At the one-shot HSE06 on r2SCAN+rVV10 orbitals and geometries level, a free-standing (011) film of 8 cation layers cut from non-polar orthorhombic (Pbcn) Hf0.5Zr0.5O2 (indexed on a 4.9 × 5.7 × 5.2 Å cell, Hf and Zr in alternate planes, with 3 H2O taken up on each face per 38 Å² cell) (remark: this method missed its lab check; sensitive to the arrangement of H; the k-mesh can miss a band edge) shows an IP (bulk VBM, higher-vacuum-level side) of 7.50 eV and an ionisation energy I from bulk E_v at the face with lower E_vac of 7.25 eV.
At the one-shot HSE06 on r2SCAN+rVV10 orbitals and geometries level, an isolated slab with 6 metal-atom layers built from bulk ferroelectric Pca21 ZrO₂ in the (001) orientation (polar c axis, 1 × 2 in-plane cell, 2 OH⁻/H⁺ pairs (OH⁻ added to the positive face, H⁺ to the negative face), La_Zr and F_O co-doping at 1 and 1 per 53 Å² cell, dopants at the negative face in its outermost cation layer) (remark: not checked against measurements; sensitive to the arrangement of H; the k-mesh can miss a band edge) shows an ionization energy at the positive polar face of 7.50 eV, an ionization potential of the negatively polarized surface of 6.70 eV, an electron affinity (positive polarization face) of 2.22 eV, an EA of the negatively polarized surface of 1.42 eV and a calculated bandgap (counting any surface states) of 5.3 eV.